Relaxed structures from a DFT study of the reaction Al(N(CH3)2)3* → Al(N(CH3)2)2* + N(CH3)2* on Al/Sc-terminated Al3Sc(111) precovered with 7.9 Br per nm²

They can include metastable forms and reference structures, such as a clean host or a free molecule. Learned potentials proposed many of the starting structures, and made any amorphous part.

A slab (Al84Br16Sc28), relaxed in rev-vdW-DF2 with the first 56 atoms held:
128
Lattice="15.3199 0 0 -7.66 13.2674 0 0 0 27.5" pbc="T T F"
Sc 0 0 6
Al 7.66 0 6
Al 2.736 0.948 6
Al 10.396 0.948 6
Sc 5.471 1.895 6
Al 13.131 1.895 6
Al 0.547 2.843 6
Al 8.207 2.843 6
Al 3.283 3.791 6
Sc 10.943 3.791 6
Al -1.641 4.738 6
Al 6.019 4.738 6
Sc 1.094 5.686 6
Al 8.754 5.686 6
Al -3.83 6.634 6
Al 3.83 6.634 6
Al -1.094 7.581 6
Sc 6.566 7.581 6
Al 1.641 8.529 6
Al 9.301 8.529 6
Sc -3.283 9.477 6
Al 4.377 9.477 6
Al -0.547 10.424 6
Al 7.113 10.424 6
Al -5.471 11.372 6
Sc 2.189 11.372 6
Al -2.736 12.32 6
Al 4.924 12.32 6
Al 6.019 0.316 8.364
Al 13.678 0.316 8.364
Al 1.094 1.264 8.364
Sc 8.754 1.264 8.364
Al 3.83 2.211 8.364
Al 11.49 2.211 8.364
Sc -1.094 3.159 8.364
Al 6.566 3.159 8.364
Al 1.641 4.107 8.364
Al 9.301 4.107 8.364
Sc 4.377 5.054 8.364
Al 12.037 5.054 8.364
Al -0.547 6.002 8.364
Al 7.113 6.002 8.364
Al 2.189 6.95 8.364
Sc 9.848 6.95 8.364
Al -2.736 7.897 8.364
Al 4.924 7.897 8.364
Sc 0 8.845 8.364
Al 7.66 8.845 8.364
Al -4.924 9.793 8.364
Al 2.736 9.793 8.364
Al -2.189 10.74 8.364
Sc 5.471 10.74 8.364
Al 0.547 11.688 8.364
Al 8.207 11.688 8.364
Sc -4.377 12.636 8.364
Al 3.283 12.636 8.364
Al 7.065 1.581 10.736
Sc 2.187 2.537 10.703
Al 12.546 3.474 10.695
Al 10.417 5.38 10.72
Al 5.521 6.369 10.702
Al -4.37 8.227 10.675
Sc 3.284 8.203 10.722
Al -1.666 9.167 10.678
Al -3.821 11.056 10.681
Al 6.569 12.032 10.687
Al 4.38 0.644 10.781
Sc 12.037 0.622 10.768
Al -0.569 1.571 10.755
Al 9.849 2.527 10.772
Al 4.948 3.467 10.756
Al 0.023 4.433 10.773
Sc 7.675 4.417 10.814
Al 2.721 5.403 10.761
Sc -2.188 6.316 10.798
Al 0.537 7.234 10.764
Al 8.233 7.269 10.771
Al 6.043 9.161 10.768
Al 1.09 10.136 10.771
Sc 8.759 10.133 10.829
Al 3.798 11.036 10.756
Sc -1.102 12.009 10.786
Al 1.665 12.917 10.761
Al -6.05 12.956 10.752
Al 3.303 3.862 12.948
Al 7.689 0.098 13.031
Al 2.706 0.906 12.986
Al 0.531 2.821 13.001
Al -1.645 4.624 13.037
Al 8.833 5.735 13.044
Al 1.58 8.534 12.951
Al 9.435 8.466 12.993
Al 4.416 9.472 13.023
Al 4.954 12.219 12.969
Al 10.392 0.932 13.115
Al 13.122 1.939 13.105
Al 8.242 2.766 13.133
Al 5.941 4.815 13.069
Al 3.932 6.646 13.097
Al 11.443 6.673 13.088
Al -1.115 7.649 13.109
Sc -3.3 9.481 13.114
Al -0.599 10.359 13.104
Al 6.997 10.478 13.101
Al -2.816 12.3 13.104
Sc 5.438 1.957 13.248
Sc 10.947 3.774 13.154
Al -5.385 11.427 13.171
Sc 7.64 13.249 13.213
Sc 1.098 5.723 13.294
Sc 6.649 7.626 13.286
Sc 2.129 11.345 13.315
Br 3.244 2.166 15.094
Br 5.919 0.142 15.188
Br 0.257 3.908 15.22
Br 12.104 5.316 15.178
Br 3.211 9.482 15.168
Br 13.884 0.921 15.299
Br 9.539 3.007 15.324
Br 6.19 3.705 15.266
Br 3.105 5.963 15.322
Br 8.21 6.488 15.3
Br -0.163 7.265 15.325
Br 6.759 9.473 15.347
Br 0.222 10.821 15.342
Br -6.264 12.165 15.348
Br 3.061 12.96 15.283
Br -3.529 9.37 15.603
